Calculated properties

At the rev-vdW-DF2 level, Cr(CO)6 on clean RuAl(110) (1.00 intact molecules per nm²) (remark: the same calculation in r2SCAN+rVV10 missed its lab check; at best metastable, as a reacted form is lower in r2SCAN+rVV10) shows an adsorption energy (negative if bound) of -3.00 eV. At the rev-vdW-DF2//r2SCAN+rVV10 level, the etch step *TiCl + *Cl → TiCl2(g) (the Ti is an adatom, and takes Cl from the terrace) on Cl-covered Ti(0001) (3.4 Cl atoms per nm² on the terrace) (cell area 1.19 nm²) (remark: not checked against measurements; its electronic state is in doubt; r2SCAN+rVV10's magnetism here may be an artefact; the open-shell product is less sure) shows a reaction energy (to the separated products) of 5.01 eV, a desorption energy of the gaseous product of 4.92 eV and a desorption energy of the gaseous product (from its lowest adsorbed form found) of 5.14 eV. At the DFT-PBEsol level, the band of the Si-N stretch of NH2 bonded to Si (mixed with the motion of the slab's own bonds; one mode per cell) at the reacting site after the step N-H* + Hf(NMe2)4 → N-Hf(NMe2)3* + HNMe2 on β-Si3N4(0001) with 6.0 NH2 and 6.0 NH per nm² (1.5 nm² cell) (remark: not checked against measurements; the product may have lower forms; rough, from few k-points) shows an infrared intensity (per cell, summed over both in-plane directions) of 170 km/mol. At the PBEsol ΔSCF on HSE06 geometries level, the mean line of the regular O atoms inside the amorphous SiO2 on the channel's upper face in a stack of HfO2/SiO2 on Si(001) (remark: one small model of the interface) shows a core-level O 1s binding energy (from the valence band maximum of Si, calibrated to one measured line) of 532.44 eV. At the r2SCAN on r2SCAN+rVV10 geometries level, a surface Ir atom (bonded to 9 Ir, and to Ga of the adsorbate; 1.2 Å below the adsorbate-free surface's top heavy atom; one of 2 alike) beside reacted GaEt3 (split into C2H5Ga (on Ir and O), C2H5 (on O) and C2H5 (on Ir)) on Ir(111)-(2×2) with 0.25 ML of O in fcc sites (adsorption density 0.98 nm⁻²) (remark: other products may be lower) shows a Bader charge of Ir (ground state) of -0.21 e and a Bader charge of Ir (with the core hole, counting its charge) of -0.36 e. At the PBE0-D3(BJ)/SMD//B3LYP-D4 level, the aqueous cleavage of the P-O bond of [PH(O)2-OCH2CH3]⁻ by OH⁻ (3 added explicit waters, c(etchant) = 1 mol/L, along the associative path) (remark: this method missed its lab check; in ωB97M-V/SMD it lies below a neighboring minimum, so is no barrier from that side; continuum solvation is poor at so high a charge) shows a Gibbs energy of the first transition state relative to the separated reactants (P-O forms, 25 °C) of 120.1 kJ/mol and a Gibbs energy of the second transition state relative to the separated reactants (P-O breaks and H transfer, 25 °C) of 118.0 kJ/mol. According to LC-ωPBE-D3(BJ)/SMD//B3LYP-D4, the process HF + Si(OH)3(OGa(OH)2(H2O)) → Si(OH)4 + GaF(OH)2(H2O) in the aqueous phase (in pure water, 1 M undissociated molecules, continuum solvation only) (remark: checked against only a few measurements; the continuum hydrates HF too weakly) has a Gibbs energy of reaction at 25 °C of -29.7 kJ/mol. According to transition-state theory on r2SCAN-D4//PBE0-D3(BJ), the gas-phase reaction Te(NMe2)2 + H2O → Te(NMe2)(OH) + HNMe2 (remark: not checked against measurements; the barrier from the reactants' complex may be much higher) has a log10 of the rate per molecule in s⁻¹ under 100 Pa of the co-reactant (200 °C) of 0.4, a log10 of the rate per molecule in s⁻¹ under 100 Pa of the co-reactant (300 °C) of 0.8 and a log10 of the rate per molecule in s⁻¹ under 100 Pa of the co-reactant (400 °C) of 1.1. According to B2GP-PLYP-D3(BJ)//ωB97X-D3(BJ), the gas-phase dissociation WF5(NEtMe) → WF5 + NEtMe (remark: not checked against measurements) has a bond dissociation energy at 0 K of 3.34 eV. According to PBEsol on r2SCAN+rVV10 geometries, LaLuO3 in its perovskite form (coherently strained (001) film, biaxial ε_∥ = -2%, P21/m symmetry, referred to pseudocubic axes with b ≥ a) (remark: not checked against measurements) has a mean Born effective charge of O along a of -2.73 e, a mean Born effective charge of O along b of -2.54 e and a mean Born effective charge of O along c of -2.72 e. According to r2SCAN+rVV10, the band of the C-C stretch of CH bonded to two C (mixed with the bend of CH bonded to two C; the highest in wavenumber of 3 such; 2 modes per cell) at the reacting site after the step aniline → NHPh* + H* (aniline dissociates at a bond to H) on bare Cu(111) (0.9 nm² cell) (remark: not checked against measurements; the product may have lower forms) has an infrared intensity (per cell, field normal to the surface) of 2.1 km/mol. At the r2SCAN+rVV10 level, the reaction Zr-O + H2 → Zr-H + H-O of one molecule with one Zr-O bond in amorphous ZrO2 network (attack on Zr bonded to 7 O, cleaving one typical 2.02 Å bond to O that links 3 Zr, at 107° and 145° to that bond) (remark: this method missed its lab check on reaction energies; a learned potential made the glass; other bonds change too; the search is unsure in glasses with a metal; the attacked bond doesn't fully break) shows a free energy of reaction (each gas at 1 bar, 25 °C) of 1.79 eV, a free energy of reaction (each gas at 1 bar, 400 °C) of 2.31 eV and a free energy of reaction (each gas at 1 bar, 900 °C) of 3.00 eV. According to ωB97M-V//r2SCAN+rVV10, HfCl4 adsorbed on a full inhibitor layer of ethanol (bound by EtOH + OH* → C2H5O* + H2O; 4.1 per nm²) on amorphous TiO2 surface bearing 4.1 OH groups per nm² (supercell area of 1.46 nm²) (remark: not checked against measurements; includes a rearrangement of the surface; one patch of a glass that a learned potential made) has a molecular adsorption energy (negative if bound) of -2.01 eV. At the r2SCAN+rVV10//rev-vdW-DF2 level, Hhfac adsorbed on Rh(211) (Hhfac: hexafluoroacetylacetone (enol)) (remark: the same calculation in rev-vdW-DF2 missed its lab check on binding energies; the slab's lower magnetic state isn't used) shows a harmonic free energy of adsorption at 10 Pa (200 °C) of -1.31 eV, a harmonic free energy of adsorption at 10 Pa (300 °C) of -1.01 eV and a harmonic free energy of adsorption at 10 Pa (400 °C) of -0.71 eV. According to PBEsol on r2SCAN geometries, Ru diffusion via vacancies in MoSi2 in I4/mmm, #139 (occupying the Mo lattice site, associated with a missing Mo atom) (remark: not checked against measurements; an upper bound; activation energies built on it missed their lab check) has a migration barrier (within the (001) plane) of 6.23 eV, a upper bound on the migration barrier (in all three dimensions) of 8.20 eV and a top of the highest hop in which the guest moves (above the lowest guest-vacancy pair) of 5.10 eV. According to RPBE//r2SCAN+rVV10, the reaction SiMe3Cl → C3H8ClSi* + H* (by C-H scission; SiMe3Cl = chlorotrimethylsilane) on bare Ru(0001) slab (supercell area of 1.01 nm²) (remark: not checked against measurements) has a reaction energy (from the separated reactants to the adsorbed products, with the surface annealed) of 0.33 eV. At the HSE06 on r2SCAN geometries level, an In atom (neighbours O at 2.09, 2.11 and 2.12 Å; nearest metal Zn at 3.13 Å; 2.4 Å from the defect) with the most spin in its sphere at an O vacancy (charge +1; the missing O was bonded to 1 In and 3 Zn; nearest metals Zn at 1.9 Å, Zn at 2.4 Å, In at 2.4 Å, Zn at 2.5 Å and In at 3.3 Å) in amorphous In-Zn oxide (In:Zn = 2:1) (remark: not checked against measurements; a learned potential made the glass; this method's Ga and In couplings were 30 to 70% too small in two measured radicals; the isotropic part lacks core polarization; this form is never the stable one in HSE06) shows an isotropic ¹¹⁵In hyperfine coupling of 4142 MHz, a principal ¹¹⁵In hyperfine value (smallest in size) of 4040 MHz, a principal ¹¹⁵In hyperfine value (middle in size) of 4045 MHz and a principal ¹¹⁵In hyperfine value (largest in size) of 4341 MHz. According to rev-vdW-DF2//r2SCAN+rVV10, the reaction HF(g) → F(surface) + 1/2 H2(g) on F-adsorbed Al(111) (θ = 1.2 F/nm², initially adsorbate-free surface) (cell area 0.83 nm²) (remark: r2SCAN+rVV10 missed its lab check) has a mean reaction energy (from zero up to this coverage) of -1.37 eV. At the DFT-HSE06 level, F incorporated on the O sublattice in Pb2ZrTiO6 in R3m, #160 (at the 9b lattice site, whose 1 titanium and 1 zirconium neighbours lie at a mean distance of 2.05 Å) (remark: this method missed its lab check on levels) shows a zero phonon line (hole capture at charge 0) of 3.10 eV, a relaxation energy (hole capture at charge 0) of 1.03 eV, a mean phonon energy (hole capture at charge 0) of 79 meV, a classical barrier to nonradiative capture (hole capture at charge 0) of 1.04 eV, an emission peak if radiative (hole capture at charge 0) of 2.07 eV and an emission width at 300 K (hole capture at charge 0) of 0.71 eV. According to r2SCAN+rVV10, pseudomorphic Ti on Ir(111) (3 monolayers) has a work function of 4.45 eV, a shortest distance from the first layer to substrate Ir of 2.70 Å, a magnitude of the top layer's Hirshfeld spin moment per atom of 0.97 μB and a top layer's d-band centre relative to the Fermi level of 1.35 eV. According to DFT (LDA), rutile TiO2 ((111) film coherently strained to WO2, space group C2/c) (remark: not checked against measurements) has a strain energy relative to the stress-free cell of 110.2 meV per formula unit, a mean in-plane stress (positive if tensile) of 8.7 GPa, a strain imposed on the film's plane through the basal lattice constant (positive if tensile) of 6.77 % and a strain imposed on the film's plane through lattice constant c (positive if tensile) of -5.62 %. At the r2SCAN on r2SCAN+rVV10 geometries level, the reaction Al-O + H2O → Al-OH + H-O of one molecule with one Al-O bond in amorphous Zr2Al2O7 network (at one typical 1.82 Å bond of the attacked AlO5 unit, leaving O shared by 1 Al and 2 Zr, its other bonds at 108° and 136° to this one) (remark: barely checked against measurements; a learned potential made the glass; other bonds change too; probably about 0.2 eV too low, to judge by coupled cluster on molecules; the search is unsure in glasses with a metal; the attacked bond doesn't fully break; a higher saddle may lie on the way) shows a transition-state energy (relative to the free gas and the empty glass) of 1.44 eV. At the ωB97M-V//ωB97X-D3(BJ) level, the gas-phase dissociative electron attachment e⁻ + SiH(OEt) → Si(OEt)⁻ + H (remark: not checked against measurements) shows a thermochemical threshold energy at 0 K of 2.87 eV. At the r2SCAN+rVV10 level, Ce-substituted ZrO2 (monoclinic, P21/c) with a Ce cation fraction of 6.25% (in-plane lattice fixed to the polar phase's (001) plane at +2% biaxial strain, most stable orientation of this phase, one Zr30Ce2O64 special quasirandom structure) (remark: not checked against measurements) shows a shortest edge of the pseudocubic cell of 5.181 Å, a middle edge of the pseudocubic cell of 5.189 Å and a longest edge of the pseudocubic cell of 5.394 Å. At the LAK on r2SCAN geometries level, a Ga atom (neighbours O at 1.81, 1.84 and 1.87 Å; H at 1.62 Å; nearest metal Zn at 3.13 Å; 1.6 Å from the defect) at an O vacancy holding one H (charge +1; as H on metal; the missing O was bonded to 1 In, 1 Ga and 1 Zn; nearest metals Ga at 1.6 Å, Zn at 2.1 Å, In at 2.5 Å, Zn at 3.0 Å and In at 3.6 Å) in InGaZnO4 (amorphous, low density, 5.24 g/cm³) (remark: such values missed their lab check; a learned potential made the glass; the sign means little, as η is near 1) shows a quadrupole coupling C_Q of ⁷¹Ga of 12.5 MHz and a field-gradient asymmetry η of 0.99. According to r2SCAN+rVV10, the reaction O-Hf(OiPr)3* + H2O → O-Hf(OH)(OiPr)2* + iPrOH (co-reactant's ligand exchange; following O-H* + Hf(OiPr)4 → O-Hf(OiPr)3* + iPrOH; the grafted Hf is bonded to one O and one OH of the surface) on hydroxylated (101) surface of α-cristobalite SiO2, 4.9 OH nm⁻², all single silanols (surface supercell of 1.63 nm²) (remark: the reference surface relaxed to a lower form) has a Bader charge of the reacting Hf atom at the transition state of 2.71 e and a Bader charge of the reacting H atom at the transition state of 0.62 e. At the DFT-r2SCAN level, a Zn atom (bonded to 4 O; 3.68 Å from the defect) at interstitial H (charge +1; as a hydroxyl; nearest metals Zn at 2.4 Å, Ga at 2.5 Å, Zn at 2.6 Å, Zn at 2.8 Å and Zn at 2.9 Å) in amorphous InGaZnO_x (In/Ga/Zn molar ratio 1/3/6) (remark: not checked against measurements; a learned potential made the glass; without the cell's charged background, about 0.2 eV higher per unit of positive charge; with the core hole its sign may differ) shows an initial-state Zn 1s binding-energy shift (relative to its element's mean in the defect-free film) of 0.24 eV and an initial-state Zn 1s binding-energy shift (relative to the same atom without the defect) of 0.12 eV. At the PBEsol (partly with r2SCAN force constants) + T-matrix and Boltzmann transport level, Zr incorporated on the C sublattice in 4H-SiC (4H, C(k) site, charge state +1, 1 unpaired electron, off-center Zr, free-carrier scattering neglected, defect concentration 1×10²⁰ cm⁻³, directionally averaged) (remark: the same calculation in r2SCAN missed its lab check on dopants that give free carriers; the defect's scattering is probably a little low; leaves out scattering by the defect's spin or reorientation; from a small supercell, whose images affect the defect strongly) shows a lattice thermal conductivity at 200 K of 197 W/(m K), a lattice thermal conductivity at 400 K of 92.4 W/(m K) and a lattice thermal conductivity at 600 K of 65.8 W/(m K). According to RPBE at r2SCAN's lattice, a vacant O site neighboring a H interstitial defect in alpha-Al2O3 (charge -1, C1 symmetry, local vibrational mode: the highest of 3, mainly a stretch of Al-H) (remark: rough, as the stretch pulls hard on its neighbours) has a harmonic wavenumber of 2138 cm-1. At the LAK on r2SCAN geometries level, an O atom (bonded to 2 In and 1 Ga; 3.22 Å from the defect) at interstitial H (charge +1; as a hydroxyl; nearest metals In at 2.5 Å, In at 2.7 Å, Zn at 2.7 Å, In at 2.9 Å and In at 3.1 Å) in amorphous InGaZnO_x (In/Ga/Zn molar ratio 10/1/1) (remark: such values missed their lab check; a learned potential made the glass) shows a quadrupole coupling C_Q of ¹⁷O of 4.17 MHz. At the PBEsol on rescaled r2SCAN geometries level, interstitial Cl in TaC in Fm-3m (most stable site, Cl takes a site of C and pushes that atom out, Cl next to 6 C and 6 Ta, host C displaced off the lattice sites, Cl taken from HCl with release of H2) (remark: not checked against measurements; the small cell strains the interstitial, raising its energy) shows a solution energy (without zero-point energy) of 9.17 eV and a solution energy (with zero-point energy from r2SCAN) of 9.18 eV. According to optB88-vdW//rev-vdW-DF2, the bond scission of adsorbed CH2CH that gives CH2C* and H* on molybdenum (110) (remark: not checked against measurements) has a reaction energy (each species adsorbed separately) of -0.22 eV.